First-principles data

formula	space group	case	method	remark	result
Mo1 Nb1 P3 V1	No. 146	-1.6% (0001) biaxial strain	PBEsol+DMFT	-	largest local d moment surviving at long times in the paramagnet 0.213 μB; largest instantaneous d-shell moment m_inst 1.845 μB; quasiparticle mass renormalization 1.169
As2 Co1 La1 Ni1	No. 22	-	PBEsol+DMFT	-	largest local d moment surviving at long times in the paramagnet 0.477 μB; largest instantaneous d-shell moment m_inst 1.426 μB; quasiparticle mass renormalization 1.627
Hf1 S3 Se3 V2	No. 156	-	PBEsol+DMFT	-	largest local d moment surviving at long times in the paramagnet 0.862 μB; largest instantaneous d-shell moment m_inst 1.947 μB; quasiparticle mass renormalization 1.783
Al4 Ni5 Si1	No. 123	-	PBEsol+DMFT	-	largest local d moment surviving at long times in the paramagnet 0.044 μB; largest instantaneous d-shell moment m_inst 0.951 μB; quasiparticle mass renormalization 1.140
Cs1 Li1 Mn1 Te2	No. 119	-0.8% (001) biaxial strain	PBEsol+DMFT	not the ground state	largest local d moment surviving at long times in the paramagnet 4.810 μB; largest instantaneous d-shell moment m_inst 4.830 μB
La2Ni2SiAs	P-6m2	-	PBEsol+DMFT	-	largest local d moment surviving at long times in the paramagnet 0.076 μB; largest instantaneous d-shell moment m_inst 1.020 μB; quasiparticle mass renormalization 1.198
C1 N2 V3	No. 38	-	PBEsol+DMFT	-	largest local d moment surviving at long times in the paramagnet 0.101 μB; largest instantaneous d-shell moment m_inst 1.691 μB; quasiparticle mass renormalization 1.207
PtPd2	P-3m1	+3% biaxial strain in the (0001) plane, other dimensions held	PBEsol+DMFT	-	largest local d moment surviving at long times in the paramagnet 0.108 μB; largest instantaneous d-shell moment m_inst 0.732 μB; quasiparticle mass renormalization 1.131
Li1 Ni1 Sc1 Sn1	No. 216	-	PBEsol+DMFT	-	largest local d moment surviving at long times in the paramagnet 0.000 μB; largest instantaneous d-shell moment m_inst 0.974 μB
Ir2 Ni1	No. 164	-	PBEsol+DMFT	-	largest local d moment surviving at long times in the paramagnet 0.162 μB; largest instantaneous d-shell moment m_inst 1.050 μB; quasiparticle mass renormalization 1.289
Ba2CuO3	Immm	-0.75% biaxial strain in the (001) plane	PBEsol+DMFT	-	largest local d moment surviving at long times in the paramagnet 0.056 μB; largest instantaneous d-shell moment m_inst 0.693 μB; quasiparticle mass renormalization 1.216
1T-NbTe₂	No. 164	uniaxial strain ∥ [11̄00]: -1.5%	PBEsol+DMFT	-	largest local d moment surviving at long times in the paramagnet 0.214 μB; largest instantaneous d-shell moment m_inst 1.772 μB; quasiparticle mass renormalization 1.144